Computed values

## cubic GdNaFr₂Br₆ [Fm3̄m]
r²SCAN+rVV10 results
site moments (Gd): 6.96 μB

## monoclinic Fe₂Rb₄O₅ [C2/c]
r²SCAN+U results
mean Bader charge (Rb): 0.83 e
mean Bader charge (Fe): 1.68 e
mean Bader charge (O): -1.34 e

## tetragonal Mn₂PrBaO₆ [P4/mmm]
r²SCAN+U results
remark: metallic, and in good metals electrons carry most of the heat
bulk over shear modulus: 1.66
longitudinal sound speed: 6.86 km/s
transverse sound speed: 3.96 km/s
mean sound speed: 4.40 km/s
Debye temperature: 574 K
minimum lattice thermal conductivity: 1.6 W/(m K)

## trigonal Cd₂Rb₂Si₂O₇ [P3̄1m]
r²SCAN results
hole mass (in the ab plane): 1.6 m_e
hole mass (along c): 8.6 m_e

## orthorhombic AuPdRb₂O₄ [Amm2]
r²SCAN results
magnetisation: 0.068 T

## TiW6Cr [P4/mmm]
r²SCAN results
mean interband ε2 from 800 to 2500 nm: 40

## tetragonal ordered ScIn₀.₂Ga₀.₈ [P4/mmm]
r²SCAN results
magnetic moment: 0.0 μB/atom

## rhombohedral RhPb₄Sb₃O₁₃ [R3m]
HSE results
calculated band gap: 1.4 eV